Calculated properties

WMoSi4 [Cmme] by PET-OMat-S (machine-learned potential) -> polycrystalline shear modulus in the Voigt-Reuss-Hill approximation 159.2 GPa, VRH Young's modulus 380.8 GPa